DFT results

We ran DFT-r2SCAN on ordered Sn₀.₆Ge₀.₂Si₀.₂ in R3m, no. 160 (under +5.4% shear between [11̄00] and [0001]) and found that its average nearest-neighbor distance ⟨dNN⟩ is 2.601 Å, its shortest bond length from Si to its first coordination sphere is 2.405 Å and its maximum first-shell bond length around silicon is 2.670 Å. When Cd2Mg2SeTe3 in P3m1 (+4.5% shear strain between [1-100] and [11-20]) is calculated with DFT-r2SCAN, the average nearest-neighbor distance ⟨dNN⟩ is 2.742 Å, the shortest bond length from Se to its first coordination sphere is 2.660 Å and the maximum first-shell bond length around selenium is 2.705 Å. When CdSnSSe in P6̄m2, no. 187 (keeping the CdPbSSe lattice) is calculated with DFT-HSE06, the average nearest-neighbor distance ⟨dNN⟩ is 2.888 Å and the Sn-site bond length averaged over the 6 nearest neighbours is 2.997 Å. We ran DFT-r2SCAN on Nb2PbC in P63/mmc (on the lattice of Nb2GaC) and found that its average nearest-neighbor distance ⟨dNN⟩ is 2.325 Å and its Pb-site bond length averaged over the 12 nearest neighbours is 3.016 Å. When ordered YCuGe₀.₅Sn₀.₅ in P6̄m2, no. 187 (keeping the La₂Cu₂GeSn lattice) is calculated with DFT-PBEsol, the average nearest-neighbor distance ⟨dNN⟩ is 2.762 Å and the Y-site bond length averaged over the 12 nearest neighbours is 3.252 Å. We ran DFT-HSE06 on BaGa2Te4 in Cccm (on the lattice of SrGa2Te4) and found that its average nearest-neighbor distance ⟨dNN⟩ is 2.745 Å and its Ba-site bond length averaged over the 8 nearest neighbours is 3.515 Å. We ran DFT-r2SCAN on CdGaAsSe in R3m (on the lattice of CdInAsSe) and found that its average nearest-neighbor distance ⟨dNN⟩ is 2.590 Å and its Ga-site bond length averaged over the 4 nearest neighbours is 2.587 Å. We ran DFT-r2SCAN on AlHf2Ti in P4/mmm (on the lattice of HgHf2Ti) and found that its average nearest-neighbor distance ⟨dNN⟩ is 3.042 Å and its Al-site bond length averaged over the 12 nearest neighbours is 3.047 Å. When β-nickel monoaluminide (uniaxial [110] strain of +2%, laterally clamped) is calculated with DFT-r2SCAN, the average nearest-neighbor distance ⟨dNN⟩ is 2.479 Å, the shortest bond length from Al to its first coordination sphere is 2.479 Å and the maximum first-shell bond length around aluminum is 2.512 Å. We ran DFT-r2SCAN on CrCoNi₂ in P4/mmm, no. 123 (keeping the CrCoPt₂ lattice) and found that its average nearest-neighbor distance ⟨dNN⟩ is 2.683 Å and its Ni-site bond length averaged over the 12 nearest neighbours is 2.699 Å. When titanium orthosilicate in F4̄3m, no. 216 (ε_biax = +3% in the (001) plane, all other strains zero) is calculated with DFT-r2SCAN, the average nearest-neighbor distance ⟨dNN⟩ is 1.681 Å, the shortest bond length from Ti to its first coordination sphere is 1.839 Å and the maximum first-shell bond length around titanium is 1.839 Å. We ran DFT-r2SCAN on YTi₂InC in P4/mmm, no. 123 (keeping the ScTi₂InC lattice) and found that its average nearest-neighbor distance ⟨dNN⟩ is 2.329 Å and its Y-site bond length averaged over the 2 nearest neighbours is 2.235 Å.